DFT results

Compound  Case  Theory  Remark  Result
F-covered Si(100)-p(2×1) with all dimers doubly occupied (one F per dimer Si)  Si atom (bonded to 3 C and N) of intact adsorbed SiMe3(NMe2), coverage 0.85 × 10¹⁴ cm⁻²  HSE06 ΔSCF on r²SCAN+rVV10 geometries  its lab check passed, but had no case like this  core-level Si 2p3/2 binding energy (from the vacuum level of the adsorbate-free surface, calibrated to one measured line) 107.33 eV; core-level Si 2p3/2 binding-energy shift (relative to the substrate's own line) 1.61 eV
Al2O3(0001) (α phase, clean surface)  Si atom (in C2H6FSi; bonded to F and 2 C, and to O of the surface) of reacted SiMe3F (split into C2H6FSi (on Al and O) and CH3 (on Al)), coverage 0.73 × 10¹⁴ cm⁻²  HSE06 ΔSCF on r²SCAN+rVV10 geometries  its lab check passed, but had no case like this; other products may be lower  core-level Si 2p3/2 binding energy (from the vacuum level of the adsorbate-free surface, calibrated to one measured line) 107.71 eV
bare NiSi(010), in the setting Pnma, whose b is the shortest axis  Si atom (in FSi; bonded to F, and to Ni and 2 Si of the surface) of reacted SiF2 (split into FSi (on Ni and Si) and F (on Si)), coverage 0.89 per nm²  PBEsol ΔSCF on r²SCAN+rVV10 geometries  its lab check passed, but had no case like this; the thin slab distorts; the surface is metastable, as it has a lower form; other products may be lower  core-level Si 2p3/2 binding energy (from the Fermi level, calibrated to one measured line) 100.10 eV; core-level Si 2p3/2 binding-energy shift (relative to the substrate's own line) 0.33 eV
gaseous dichlorodimethylsilane (SiMe2Cl2)  Si atom (bonded to 2 C and 2 Cl), isolated molecule  r²SCAN ΔSCF on r²SCAN+rVV10 geometries  -  core-level Si 2p3/2 binding energy (from the vacuum level, calibrated to one measured line) 108.06 eV; core-level Si 2p3/2 binding-energy shift (relative to Si bonded to 4 H in gaseous SiH4) 0.96 eV; initial-state part of the Si 2p3/2 shift (relative to Si bonded to 4 H in gaseous SiH4) 1.55 eV; final-state (screening) part of the Si 2p3/2 shift (relative to Si bonded to 4 H in gaseous SiH4) -0.59 eV
amorphous SiO2 surface with OH at an areal density of 4.1 nm⁻²  surface Si atom (bonded to 4 O, and to O of the adsorbate; 1.5 Å below the adsorbate-free surface's top heavy atom) beside intact adsorbed Hf(OMe)4, coverage 0.69 × 10¹⁴ cm⁻²  r²SCAN ΔSCF on r²SCAN+rVV10 geometries  its lab check passed, but had no case like this; one small patch, and a learned potential made the glass; the surface is metastable, as it has a lower form  core-level Si 2p3/2 binding energy (from the vacuum level of the adsorbate-free surface, calibrated to one measured line) 109.06 eV; core-level Si 2p3/2 binding-energy shift (relative to the substrate's own line) 0.20 eV; initial-state part of the Si 2p3/2 shift (relative to the substrate's own line) 0.36 eV; final-state (screening) part of the Si 2p3/2 shift (relative to the substrate's own line) -0.16 eV
bare β-Si3N4(10-10)  surface Si atom (bonded to 3 N; 0.1 Å below the surface's top heavy atom; one of 3 alike)  PBEsol ΔSCF on r²SCAN+rVV10 geometries  its lab check passed, but had no case like this  core-level Si 2p3/2 binding energy (from the vacuum level, calibrated to one measured line) 108.14 eV; core-level Si 2p3/2 binding-energy shift (relative to the substrate's own line) 0.87 eV
p(2×2) asymmetric-dimer phase of clean Si0.5Ge0.5(100)  surface Si atom (bonded to Si and 2 Ge, and to Cl of the adsorbate; 0.4 Å below the adsorbate-free surface's top heavy atom) beside reacted MoO2Cl2 (split into ClMoO2 (on Ge and Si) and Cl (on Si)), coverage 0.82 × 10¹⁴ cm⁻²  PBEsol ΔSCF on r²SCAN+rVV10 geometries  its lab check passed, but had no case like this; one random arrangement of the alloy; other products may be lower  core-level Si 2p3/2 binding energy (from the vacuum level of the adsorbate-free surface, calibrated to one measured line) 104.72 eV; core-level Si 2p3/2 binding-energy shift (relative to the substrate's own line) 0.43 eV
clean NiAl(110) slab  Si atom (in C2H6ClSi; bonded to 2 C and Cl, and to Ni of the surface) of reacted SiMe2Cl2 (split into C2H6ClSi (on Al and Ni) and Cl (on Al and Ni)), coverage 1.08 × 10¹⁴ cm⁻²  r²SCAN ΔSCF on r²SCAN+rVV10 geometries  its lab check passed, but had no case like this; other products may be lower  core-level Si 2p3/2 binding energy (from the Fermi level, calibrated to one measured line) 100.29 eV
bare CoSi2(111) slab whose topmost trilayer is Si–Co–Si  surface Si atom (bonded to 3 Co and 2 Si, and to N of the adsorbate; level with the adsorbate-free surface's top heavy atom; one of 2 alike) beside intact adsorbed SiH2(NMe2)2, coverage 0.91 × 10¹⁴ cm⁻²  r²SCAN ΔSCF on r²SCAN+rVV10 geometries  its lab check passed, but had no case like this; partly dissociated, with a bond stretched by over 18%  core-level Si 2p3/2 binding energy (from the Fermi level, calibrated to one measured line) 99.46 eV; core-level Si 2p3/2 binding-energy shift (relative to the substrate's own line) 0.07 eV; initial-state part of the Si 2p3/2 shift (relative to the substrate's own line) 0.03 eV; final-state (screening) part of the Si 2p3/2 shift (relative to the substrate's own line) 0.04 eV
bare Mo(110)  Si atom (bonded to O and 3 C) of intact adsorbed SiMe3(OMe), coverage 0.89 per nm²  r²SCAN ΔSCF on r²SCAN+rVV10 geometries  its lab check passed, but had no case like this; the hole is probably overscreened in this small cell  core-level Si 2p3/2 binding energy (from the Fermi level, calibrated to one measured line) 101.77 eV
clean C54-TiSi2(001)  surface Si atom (bonded to H, 3 Ti and 2 Si; 0.1 Å above the adsorbate-free surface's top heavy atom) beside reacted HCl (split into Cl (on Ti) and H (on Si and Ti)), coverage 0.64 × 10¹⁴ cm⁻²  r²SCAN ΔSCF on r²SCAN+rVV10 geometries  its lab check passed, but had no case like this; the thin slab distorts; the surface is metastable, as it has a lower form; includes a rearrangement of the slab; other products may be lower  core-level Si 2p3/2 binding energy (from the Fermi level, calibrated to one measured line) 99.41 eV; core-level Si 2p3/2 binding-energy shift (relative to the substrate's own line) 0.44 eV; initial-state part of the Si 2p3/2 shift (relative to the substrate's own line) 0.49 eV; final-state (screening) part of the Si 2p3/2 shift (relative to the substrate's own line) -0.05 eV
hydroxylated monoclinic HfO2(-111), with 2.3 terminal OH and 2.3 bridging OH per nm²  Si atom (in C3H9Si; bonded to 3 C, and to O of the surface) of reacted SiMe3Cl (split into C3H9Si (on O) and Cl (on Hf)), coverage 0.76 per nm²  HSE06 ΔSCF on r²SCAN+rVV10 geometries  its lab check passed, but had no case like this; other products may be lower  core-level Si 2p3/2 binding energy (from the vacuum level of the adsorbate-free surface, calibrated to one measured line) 106.30 eV